* thermal atomic layer deposition of Rh on Rh(211) from Rh(CH₂CHCH₂)(CO)₂ and NH₃, with Rh(CH₂CHCH₂)(CO)₂ dosed first, doses: 10 Pa for 2 s then 100 Pa for 10 s, with 5 s purges: a mean-field microkinetic model on r2SCAN+rVV10//rev-vdW-DF2 (worse than guessing on published processes) (remark: this model missed its lab check; every site acts as a step edge in the model; the precursor already loosens a ligand as it lands; the model has no sink for the precursor's carbon, so any that stays limits growth; no sign that the precursor is stable; the slab's lower magnetic state isn't used) highest temperature of the ALD window, scanned from 50 to 400 °C 400 °C
* thermal ALD of Ru on Ru(0001) from Ru(tmm)(CO)3, then HCOOH, doses: 10 Pa for 2 s then 100 Pa for 10 s, with 5 s purges, tmm: trimethylenemethane: a mean-field microkinetic model on rev-vdW-DF2 (worse than guessing on published processes) (remark: this model missed its lab check; the model has no sink for the precursor's carbon, so any that stays limits growth; no sign that the precursor is stable; rests on which adsorbates are assumed to crowd each other; the precursor may go on decomposing, so the real window may end far lower; the film may be impure) highest temperature of the ALD window, scanned from 50 to 400 °C 375 °C
* thermal ALD of Ir on Ir(111) from Ir(acac)(CO)2, then H2O2, doses: 10 Pa for 2 s then 100 Pa for 10 s, with 5 s purges, acac: acetylacetonate: a mean-field microkinetic model on optB88-vdW//rev-vdW-DF2 (worse than guessing on published processes) (remark: this model missed its lab check; the model has no sink for the precursor's carbon, so any that stays limits growth; no sign that the precursor is stable; near this end, the outcome rests on a by-product's vapour pressure, which is very unsure) highest temperature of the ALD window, scanned from 50 to 400 °C 325 °C